Simulation summary

Compound & Space group & System & Method & Remark & Result \\
\hline
2-atom Ta cluster on TiN(111) terminated by a complete NH layer at the positions of the next N layer & - & best structure found, including reacted configurations & r2SCAN+rVV10 & this method missed its lab check; it reacts with the surface, and a lower structure may well be missing; an idealized termination & E$_{b}$/n relative to isolated adatoms (positive = attractive) -0.63 eV; energy per atom above the bulk-metal reference 0.58 eV; E$_{b}$ = (E$_{slab}$ + n E$_{atom}$ − E$_{cluster}$/slab)/n 7.72 eV \\
hydroxyl-terminated α-Al$_{2}$O$_{3}$(0001) at a bridging OH coverage of 15.3 nm⁻² & - & Cl atom (in Cl3Zr; bonded to Zr; accepting an H bond from O; Cl-Zr 2.42 Å; one of 2 alike) of the adsorbed product of the step O-H* + ZrCl4 → O-ZrCl3* + HCl, adsorbate coverage of 0.73 per nm² & PBEsol ΔSCF on r2SCAN+rVV10 geometries & not checked against measurements; the product may have lower forms & E$_{B}$(Cl 2p3/2) − E$_{B}$(Cl 2p3/2, Cl bonded to Zr in ZrCl$_{4}$ gas) -3.19 eV \\
alpha-AlF$_{3}$ & R$\bar{3}$c, rhombohedral & Ru$_\text{Al}$ & HSE06 & less sure for a partly filled d or f shell; the host's gap may be too narrow & charge-state transition level (2+/+) referenced to the VBM 1.46 eV; charge-state transition level (2+/+) under the CBM 9.08 eV; charge-state transition level (+/0) referenced to the VBM 3.75 eV; charge-state transition level (+/0) under the CBM 6.78 eV; charge-state transition level (0/−) referenced to the VBM 6.76 eV; charge-state transition level (0/−) under the CBM 3.77 eV \\
β-Si$_{3}$N$_{4}$(10$\bar{1}$0) with 1.5 × 10¹⁴ Cl atoms/cm² adsorbed on the previously clean surface & - & reaction Cl(g) → Cl(surface), 1.32 nm^2 surface supercell & rev-vdW-DF2//r2SCAN+rVV10 & not checked against measurements; a rebuilt layer, which a real surface needn't reach & coverage-averaged reaction energy, 0 → this coverage -4.54 eV \\
C$_{2}$H$_{5}$* + O* -> C$_{2}$H$_{4}$* + OH* on Ru (10$\bar{1}$1) & - & - & optB88-vdW//rev-vdW-DF2 & not checked against measurements & reaction energy with each species adsorbed separately 0.14 eV \\
SiH$_{2}$I(ads) → SiHI(ads) + H(ads) on Si-terminated RhSi(011) (MnP type, axes b < a < c) & - & - & harmonic transition-state theory on RPBE//rev-vdW-DF2 & - & log10 of the forward rate coefficient in s⁻¹ at 200 °C 9.6; log10 of the forward rate coefficient in s⁻¹ at 300 °C 10.3; log10 of the forward rate coefficient in s⁻¹ at 400 °C 10.8; log₁₀(k_−1/s⁻¹), reverse step, per site with θ = 1 for each reacting adsorbate, T = 300 °C 9.3 \\
Langmuir–Hinshelwood step Al(CH$_{3}$)$_{3}$Cl* + WCl$_{4}$* → Al(CH$_{3}$)$_{2}$Cl* + W(CH$_{3}$)Cl$_{4}$* on W(110) & - & - & optB88-vdW//rev-vdW-DF2 & the same calculation in rev-vdW-DF2 missed its lab check; a bond is so stretched that an adsorbate may be little more than its pieces; the barrier may be far too high, as the path may not begin at the reactant's lowest pose; the path may not begin at the reactant's pose; only an estimate, as no saddle converged & energy barrier measured from the isolated adsorbed reactants 1.52 eV \\
stack of two identically oriented MoS$_{2}$ monolayers gliding from the AbA BcB to the AbA CaC arrangement & - & with -1% biaxial strain applied, stacking notation starts at the bottom, capitals mark anions & r2SCAN+rVV10 & not checked against measurements & in-plane lattice constant held at that of the equally strained single layer 3.139 Å; electrostatic potential step change (top − bottom, in vacuum) 102.4 mV; magnitude of ΔP_2D/2 on switching (out-of-plane dipole per unit area) 0.453 pC/m; energy per unit area required to separate the layers 21.72 meV Å⁻²; sliding energy barrier 13.89 meV per unit cell; sliding energy barrier per unit area 1.627 meV Å⁻² \\
reaction IrCp(CO)2* + O* → IrCp(CO)* + CO2* on Ir(211) & - & - & r2SCAN+rVV10//rev-vdW-DF2 & this method puts whole depositions too far uphill; a pose with a barely broken bond is lower & reaction energy with each species adsorbed separately 0.54 eV \\
gas-phase dissociation WO2Et2 → WO2Et + C2H5 & - & - & B2GP-PLYP-D3(BJ)//ωB97X-D3(BJ) & not checked against measurements & BDE(0 K) 3.28 eV \\
electron-impact ion-pair formation from gas-phase GeCl$_{2}$ giving GeCl⁺ and Cl⁻ & - & - & CCSD(T)//ωB97X-D3(BJ) & not checked against measurements & 0 K thermochemical threshold energy 7.87 eV \\
Ta((CH3)3CN)(HN(CH3)2)(N(CH3)2)N adsorbed on N-terminated ε-TaN(10-11) & - & - & rev-vdW-DF2 & - & shortest Ta–N bond length between adsorbate and surface 2.07 Å; shortest Ta-Ta bond length at the adsorbate/surface interface 2.99 Å; shortest C–Ta bond length between adsorbate and surface 2.77 Å; shortest N–Ta bond length between adsorbate and surface 2.01 Å; maximum C–C bond distance in the adsorbate 1.55 Å; maximum Ta-N bond length within the adsorbate 2.35 Å \\
precursor complex in the gas-phase ligand metathesis of SiCl(CH$_{3}$)$_{3}$ with Al(CH$_{3}$)$_{3}$ giving Si(CH$_{3}$)$_{4}$ and Al(CH$_{3}$)$_{2}$Cl & - & S = 0 & ωB97X-D3(BJ) & - & entropy relative to the separated reactants at 298 K and 1 bar -154.5 J/(mol K); sum of Hirshfeld atomic charges Σq over the fragment from reactant 1 0.25 e \\
the aqueous reaction SiF(GeH3)3 + H2O2 → SiF(GeH3)2(OGeH3) + H2O & - & undissociated molecules at 1 mol/L in pure water, no explicit solvent & DLPNO-CCSD(T)/CBS//B3LYP-D4 plus ωB97M-V/SMD solvation & checked against only a few measurements & G(products) − G(reactants) at 25 °C -454.6 kJ mol⁻¹ \\
(010) face of orthorhombic NiSi (Pnma, b shortest), initially bare, with iodine adsorbed at an areal density of 3.5 atoms nm⁻² & - & reaction 1/2 I2(g) → I(surface), 1.13 nm^2 surface supercell & rev-vdW-DF2//r2SCAN+rVV10 & not checked against measurements; a rebuilt layer, which a real surface needn't reach; the starting surface has a lower form & coverage-averaged reaction energy, 0 → this coverage -1.54 eV; interval-averaged reaction energy (coverage from 0.9/nm² to the current coverage) -1.52 eV \\
hydroxylated m-ZrO$_{2}$($\bar{1}$11) with 4.5 bridging OH/nm² & - & reaction O-H* + MoOCl4 → O-MoOCl3* + HCl, 1.33 nm² slab cell, gas phase at 10 Pa & transition-state theory on HSE06-D3(BJ)//r2SCAN+rVV10 & r2SCAN+rVV10 missed its lab check on sticking probabilities; a lower path may exist; includes a rearrangement of the surface; the adsorbed product is no minimum & log10 of net reaction events per site per second at 150 °C, disregarding competing reactions 4.2; log10 of net reaction events per site per second at 250 °C, disregarding competing reactions 4.2; log10 of net reaction events per site per second at 350 °C, disregarding competing reactions 4.1; log10 of net reaction events per site per second at 450 °C, disregarding competing reactions 4.1 \\
rutile TiO$_{2}$ & P4$_{2}$/mnm, tetragonal & Al$_\text{Ti}$, charge 0, spin 1/2, about C1 symmetry, nucleus: O with 2 Ti at 1.92 to 1.94 Å and 1 Al at 1.94 Å, 2.7 Å from the atom with the most spin & HSE06 & - & smallest-magnitude principal value of the ¹⁷O hyperfine tensor -1.52 MHz; oxygen-17 hyperfine interaction tensor eigenvalue with the middle absolute value -1.69 MHz; largest-magnitude principal value of the ¹⁷O hyperfine tensor -14.0 MHz; core contribution to the ¹⁷O Fermi contact term 3.27 MHz \\
monoclinic HfO$_{2}$ & - & nearest-neighbor C$_\text{O}$–Va$_\text{O}$ pair, charge +1, spin 1/2, on the O site with 4 Hf at a mean 2.20 Å and the O site with 3 Hf at a mean 2.08 Å, about C1 symmetry, nucleus: O with 4 Hf at 2.13 to 2.31 Å, 2.65 Å from the atom with the most spin & r2SCAN on HSE06 geometries & this charge is never the stable one & Voronoi spin population of the atom 0.070 electrons \\
Pt(CH$_{3}$)$_{3}$ on the silicon-terminated PtSi(011) surface, Miller index referred to axes b < a < c & - & - & r2SCAN+rVV10//rev-vdW-DF2 & the same calculation in rev-vdW-DF2 missed its lab check; some starts fell apart, so it may be short-lived & ΔE$_{f}$ (vs. Pt(s), CH$_{4}$(g), H$_{2}$(g)) 1.68 eV \\
α-cristobalite SiO$_{2}$(101) surface with 4.9 single silanol groups per nm² & - & C atom (in C9H17HfN2O3; bonded to 3 H and N; one of 3 alike) of the adsorbed product of the step O-Hf(C5H5)(NMe2)2* + O3 → O-Hf(C5H5)(NMe2)(NMeCH2-OOOH)* (earlier: HfCp(NMe2)3 binds at O-H and loses NMe2 as HNMe2), adsorbate coverage of 0.61 per nm² & PBEsol ΔSCF on r2SCAN+rVV10 geometries & its lab check passed, but had no case like this; the product may have lower forms & C 1s binding energy (referenced to the vacuum level of the adsorbate-free surface, calibrated to one measured line) 291.21 eV \\
the reactant complex of the gas-phase abstraction Co(acac)2 + H → Co(CH3C(O)CHC(CH2)O)(acac) + H2 & - & quintet; acac: acetylacetonate & ωB97X-D3(BJ) & - & length of the C–H bond that is cleaved in the reaction 1.10 Å; Mayer bond index of the C-H bond that the reaction cleaves 0.96; hydrogen–hydrogen distance for the bond formed by the reaction 3.69 Å; Mayer bond index for the H-H bond formed by the reaction 0.00 \\
transition state 3 in the aqueous-phase Ge–O scission of the GeO$_{2}$ model cluster Ge(OH)F$_{2}$-OGe(OH)$_{3}$ by H$_{3}$PO$_{4}$ & - & 3 further explicit waters, etchant at 1 mol/L, associative path; at this point: H transfer & ωB97M-V/SMD//B3LYP-D4 & - & WBI of the Ge–O bond to the leaving group 0.51; IAO charge on the central Ge atom 1.78 e; IAO charge q(O) of the leaving atom -0.86 e \\
B-Nb$_{2}$O$_{5}$ & - & Mo$_\text{i}$ & r2SCAN & the guest may have taken a host atom's site & Bader charge of the Mo atom in charge state +5 2.70 e \\
amorphous In-Ga-Zn oxide (In:Ga:Zn = 2:1:1) & - & Ga atom (bonded to 4 O; 2.80 Å from the defect) at an O vacancy holding two H (charge +2; as one H on metal and a hydroxyl; the missing O was bonded to 2 Ga and 1 Zn; nearest metals Ga at 1.8 Å, Ga at 1.9 Å, Zn at 2.1 Å, Ga at 2.5 Å and Ga at 3.7 Å) & r2SCAN & such values missed their lab check; a learned potential made the glass & C_Q (e²qQ/h) of ⁷¹Ga 21.2 MHz; η (EFG) 0.21 \\